First-principles data

- GaAsO4 (#65): r²SCAN ΔHf -1.61 eV/atom; vs observed: GaAsO4 (P3121): formation enthalpy -240.6 kcal/mol (298 K)
- BaTe2O6 (#63): PBEsol ΔHf -1.60 eV/atom
- Hg3Zr5 (#140): r²SCAN ΔHf -0.21 eV/atom
- In2Ni6Gd3 (#229): r²SCAN ΔHf -0.34 eV/atom